rev-vdW-DF2 predicts that the reaction CH3C* → CH2C* + H* on Mo(321) (remark: this method missed its lab check) has a reaction barrier measured from the adsorbed reactant of 0.27 eV.
r2SCAN+rVV10//rev-vdW-DF2 gives the Al(N(CH₃)₂)2Cp adsorbate on the (110) face of CoAl terminated by aluminum and cobalt (remark: the same calculation in rev-vdW-DF2 missed its lab check on binding energies; the program warned about an electronic state; the slab's lower magnetic state isn't used) a harmonic Gibbs free energy of adsorption at 10 Pa and 200 °C of -2.29 eV, a harmonic Gibbs free energy of adsorption at 10 Pa and 300 °C of -1.93 eV and a harmonic Gibbs free energy of adsorption at 10 Pa and 400 °C of -1.58 eV.
r²SCAN predicts that an O atom (bonded to 2 In and 1 Ga; 3.83 Å from the defect) at an O vacancy (charge 0; the missing O was bonded to 4 In; nearest metals In at 2.0 Å, In at 2.1 Å, In at 2.5 Å, In at 2.5 Å and Ga at 3.5 Å) in low-density a-InGaZnO₄ (ρ = 5.53 g/cm³) (remark: not checked against measurements; a learned potential made the glass; with the core hole its sign may differ) has an initial-state O 1s binding energy relative to the average for oxygen in the defect-free film of 0.27 eV and an initial-state O 1s core-level shift (CLS) from the same atom's binding energy in the pristine structure of 0.12 eV.
r2SCAN+rVV10 gives HF on Si(100)-(2×1) with each dimer atom capped by a single H (undissociated, 0.85 molecules/nm²) a d_min(H_ads···H_surf), nonbonded of 1.77 Å and a largest change in F-H bond length on adsorption of 0.011 Å.
HISS gives H interstitial in an amorphous In-Zn mixed oxide (In:Zn = 5:1 by moles of metal) (N = 174 atoms, sample 1, E_F − E_CBM = 0, with respect to ½H₂) (remark: a learned potential made the glass; not checked against measurements; includes a lasting rearrangement of the glass) a defect formation energy at the lowest-energy site (q = -1, OH beside two trapped electrons) of -0.06 eV.
optB88-vdW//r2SCAN+rVV10 predicts that the reaction Ru(EtCp)2 → C14H17Ru* + H* (by C-H scission; Ru(EtCp)2 = bis(ethylcyclopentadienyl)ruthenium) at a full inhibitor layer of 1,2-ethanedithiol (bound by ethanedithiol → C2H5S2* + ½ H2; 3.2 per nm²) on clean Ru(0001) (1.57 nm² supercell) (remark: not checked against measurements; other bonds change too; the inhibitors move aside, over an unknown barrier) has an adsorbed-product state energy with respect to the isolated reactants of -0.03 eV.
HISS gives O interstitial in amorphous In-Ga-Zn-O (In:Ga:Zn = 2:1:3) (at a site where it rests at charge 0 as a peroxide ion, with O bonded to Zn at 1.90 Å, Zn at 2.05 Å, and O bonded to Zn at 2.08 Å, Zn at 2.12 Å, In at 2.14 Å, Fermi level at the conduction band minimum, against ½O2) (remark: a learned potential made the glass; not checked against measurements, and a related check on crystals missed; a single hole may be bound too weakly; one site in one model) a formation energy in charge state -1 of -0.68 eV.
r²SCAN gives an O atom (bonded to 1 In and 2 Ga; 3.17 Å from the defect) at an O vacancy (charge +2; the missing O was bonded to 1 In and 2 Ga; nearest metals Ga at 1.9 Å, In at 2.5 Å, Ga at 2.7 Å, In at 3.4 Å and Ga at 3.5 Å) in a-In-Ga-O (cation ratio In:Ga = 1:1) (remark: such values missed their lab check; a learned potential made the glass; includes a lasting rearrangement of the glass) a ¹⁷O QCC (C_Q) of 4.80 MHz and an electric field gradient asymmetry parameter of 0.68.
HSE06-D3(BJ)//r2SCAN+rVV10 predicts that the reaction O-Hf(MeCp)2(OMe)* + NH3 → O-Hf(MeCp)2(NH2)* + MeOH (co-reactant's ligand exchange; following O-H* + Hf(MeCp)2Me(OMe) → O-Hf(MeCp)2(OMe)* + CH4; the grafted Hf is bonded to one O of the surface) on α-cristobalite SiO₂(101) with single silanols (one OH per surface Si) at 4.9 per nm² (1.63 nm² surface cell) (remark: not checked against measurements) has an adsorption energy before reaction (negative if bound) of -0.50 eV, an energy change on going from the separated reactants to the separated products of 0.71 eV, a reaction energy at the most stable site found, from separated reactants to separated products of 0.62 eV, a reaction energy excluding product desorption (separated reactants to adsorbed products) of 0.10 eV and an E_des of the gaseous product of 0.62 eV.
optB88-vdW//r2SCAN+rVV10 predicts that the reaction N-H* + Ru(PhEt)(Et-chd) → N-Ru(Et-chd)(PhEt·H)* (Ru(PhEt)(Et-chd) = (1-ethyl-1,4-cyclohexadiene)(ethylbenzene)ruthenium) on amorphous Si3N4 with 4.3 NH2 and 4.3 NH per nm² (1.16 nm² cell) (remark: r2SCAN+rVV10 missed its lab check on barriers; a lower path may exist; crowded by its periodic images; its edge-sharing tetrahedra may be unusually reactive; one patch of a glass that a learned potential made; the adsorbed and transition states count from slightly different forms of the surface; the reference surface relaxed to a lower form; the slab has a lower form) has a surface reaction barrier starting from the adsorbed state of 1.89 eV.
LAK + defect scattering theory predicts that off-center Cl on Al's site in Al5W (P6322) (the 6g Al site) (remark: not checked against measurements; only the initial slope, as a whole at.% may add far less) has a Δρ_0,avg/c in the dilute limit of 27.1 μΩ cm per at.%.
r2SCAN-D4//ωB97X-D3(BJ) predicts that the gas-phase ion-pair formation e⁻ + TeMe(SMe) → TeMe⁺ + SMe⁻ + e⁻ (remark: not checked against measurements) has a thermochemical threshold at 0 K of 8.70 eV.